compound  symmetry  case  functional  electron effective mass [m_0]
Ca3BaO4  #65  -  vdW-DF2  0.60
Zn2Cd4S3Te3  #156  -  HSE06 hybrid DFT  0.14
CF4  Cmc21  at 1 GPa  HSE06+D3  0.66
Bi2SrS4  #166  -  MS1  0.32
InCu3CaS4  #40  -  DFT (PBEsol)  0.19
Bi3CdMg3Cs  #25  -  WC  0.06
RhNaS2  #160  -  BEEF-vdW  0.37
Al4Se4BrClI2  #1  on the lattice of Al4Te4BrClI2  vdW-DF2  0.60